First-principles data

Task: estimate the transition-state theory on r²SCAN+rVV10 result for a single Pd adatom on bare Si(100), with buckled dimers (p(2×2)) (remark: this method missed its lab check on barriers).
Answer: jump rate per path in the next-easiest direction after the easiest at 25 °C 31 s⁻¹, jump rate per path in the next-easiest direction after the easiest at 100 °C 4400 s⁻¹, jump rate per path in the next-easiest direction after the easiest at 250 °C 1.3e+06 s⁻¹ and jump rate per path in the next-easiest direction after the easiest at 400 °C 2.9e+07 s⁻¹

Q: What does HSE06 hybrid DFT give for wz-AlN:Mg,Hf with 4.17% Mg and 4.17% Hf as percentages of all cation sites (relaxed lattice parameters and positions (zero stress), one Al₄₄Mg₂Hf₂N₄₈ SQS, no configurational averaging) (remark: not checked against measurements)?
A: The cell parameter a is 3.138 angstrom and the unit-cell dimension along the c axis is 4.986 angstrom.

Q: What does PBE0-D3(BJ) on r²SCAN+rVV10 geometries give for one Kr atom in SiO₂ (amorphous) (diffusion bottleneck of a single cell, in an Si9O9 ring, centered 2.18 Å from the closest atom of the guest-free glass, closest contact d(Kr–O) = 2.70 Å) (remark: not checked against measurements; a learned potential made the glass)?
A: The E_a for permeation (highest transition state on the easiest route through the glass vs. the free gas) is 1.63 eV and the E_a for diffusion (highest transition state on the easiest route through the glass vs. the most stable site) is 2.00 eV.

Task: estimate the LAK on r²SCAN geometries result for an O atom (of a hydroxyl; neighbours Ga at 1.93 Å (which has 3 O), In at 2.09 Å (5 O), In at 2.62 Å (6 O); H at 1.012 Å; 1.01 Å from the defect) at interstitial H (charge -1; as a hydroxyl; nearest metals Ga at 2.5 Å, In at 2.6 Å, In at 2.8 Å, In at 2.8 Å and In at 3.1 Å) in reduced-density amorphous InGaZnO₄ (ρ = 5.24 g cm⁻³) (remark: such values missed their lab check; a learned potential made the glass; metals trap two of the electrons, and in HSE06 such forms are almost never as stable as charge +1).
Answer: ¹⁷O NMR quadrupolar coupling parameter C_Q 5.01 MHz and η (EFG) 0.78